1. tetragonal HfNi₄P₂ [#136], single manganese impurity atom: r²SCAN (remark: it replaces Hf) enthalpy of dissolution per solute atom at saturation 0.35 eV, volume change -1.2 Å³ per solute atom, impurity moment μ_imp 4.1 μ_B
2. α-Ta₂C [#164], single tin impurity atom: r²SCAN (remark: it replaces Ta) enthalpy of dissolution per solute atom at saturation 2.93 eV, volume change 2.6 Å³ per solute atom
3. hexagonal CaZn₂ [#194], single palladium impurity atom: r²SCAN (remark: it replaces Zn) enthalpy of dissolution per solute atom at saturation -0.03 eV, volume change -1.9 Å³ per solute atom
4. stannite-type Cu₂HgSnSe₄, single silicon impurity atom: r²SCAN (remark: it replaces Sn) enthalpy of dissolution per solute atom at saturation 0.14 eV, volume change -16.9 Å³ per solute atom
5. rhombohedral ZrAl₈C₇ [#166], single silicon impurity atom: r²SCAN (remark: it replaces Al) enthalpy of dissolution per solute atom at saturation -0.54 eV, volume change -5.3 Å³ per solute atom
6. cubic Cu₃AsS₄ [#215], single yttrium impurity atom: r²SCAN (remark: it replaces As) enthalpy of dissolution per solute atom at saturation 0.87 eV, volume change 13.6 Å³ per solute atom
7. Ti2AlO [P63/mmc], dilute S solute: r²SCAN (remark: it replaces O) enthalpy of dissolution per solute atom at saturation 1.70 eV, volume change 13.2 Å³ per solute atom
8. YNi2Ge2 [I4/mmm], dilute Co solute: r²SCAN (remark: it replaces Ni) enthalpy of dissolution per solute atom at saturation -0.04 eV, volume change -0.1 Å³ per solute atom, impurity moment μ_imp 1.4 μ_B
9. α-WC, single cobalt impurity atom: r²SCAN (remark: it replaces W) enthalpy of dissolution per solute atom at saturation 2.70 eV, volume change -3.1 Å³ per solute atom, impurity moment μ_imp 1.2 μ_B
10. L21 Co₂FeAl, single yttrium impurity atom: r²SCAN (remark: it replaces Fe) enthalpy of dissolution per solute atom at saturation 2.00 eV, volume change 13.2 Å³ per solute atom, impurity moment μ_imp -0.2 μ_B
11. Cu6Sn5 [C2/c], dilute As solute: r²SCAN (remark: it replaces Sn) enthalpy of dissolution per solute atom at saturation 0.36 eV, volume change -4.5 Å³ per solute atom
12. Mo5Ge3 [I4/mcm], dilute Ca solute: r²SCAN (remark: it replaces Mo) enthalpy of dissolution per solute atom at saturation 1.93 eV, volume change 8.2 Å³ per solute atom